Computed values

Task: estimate the harmonic transition-state theory on r2SCAN+rVV10//rev-vdW-DF2 result for the bond-breaking step MoF5* → MoF4* + F* on silicon-precovered molybdenum (110), 10.7 Si nm⁻² (in-plane cell area 1.12 nm²) (remark: the same calculation in rev-vdW-DF2 missed its lab check on clean surfaces' barriers; may be too fast, as any rise to the separated fragments isn't counted).
Answer: log10 of the reactive sticking coefficient at 300 °C 0.0

Q: What does harmonic transition-state theory on RPBE//rev-vdW-DF2 give for the reaction H2O2* → 2 OH* on Ir(111) precovered with 2.5 Me-amd per nm² (1.61 nm² cell, Me-amd: N,N'-dimethylacetamidinate) (remark: any barrier to entering the layer is left out)?
A: The log10 of the reactive sticking coefficient at 300 °C, neglecting site blocking by the layer is -2.6.

Task: estimate the harmonic transition-state theory on r2SCAN+rVV10//rev-vdW-DF2 result for the reaction CH3OH* → CH2OH* + H* on Ru(0001) precovered with 1.3 hfac per nm² (1.59 nm² cell, hfac: hexafluoroacetylacetonate) (remark: the same calculation in rev-vdW-DF2 missed its lab check on clean surfaces' barriers; any barrier to entering the layer is left out).
Answer: log10 of the reactive sticking coefficient at 300 °C, neglecting site blocking by the layer 0.0

Task: estimate the harmonic transition-state theory on optB88-vdW//rev-vdW-DF2 result for the reaction RhH(CO)4* → Rh(CO)4* + H* on Rh(111) precovered with 7.9 O per nm² (1.01 nm² cell) (remark: the same calculation in rev-vdW-DF2 missed its lab check on clean surfaces' barriers; the layer rearranges into a higher form than its reference, and a lower one may exist; the search may have missed a lower arrangement of the layer; the saddle is mainly another motion than the bond's breaking; may be too fast, as any rise to the separated fragments isn't counted).
Answer: log10 of the reactive sticking coefficient at 300 °C, neglecting site blocking by the layer 0.0